At the r²SCAN+rVV10 level, monoclinic (P21/c) Hf0.5Zr0.5O2 (clamped to the polar phase's (011) plane at -1% biaxial strain, in its own lowest orientation, one quasi-random Hf16Zr16O64 cell) shows an average Bader charge of Hf of 2.73 e, an average Bader charge of Zr of 2.69 e and an average Bader charge of O of -1.36 e.
At the DFT (r2SCAN) level, an extra indium atom in porous organosilicate glass (SiCOH) with a 2:3 methyl-to-Si ratio (charge +2, mean over cells' lowest sites) (remark: this method missed its lab check; the glass is a bond-switching model) shows a d_min(In–X), X = any neighbouring atom of 2.28 Å.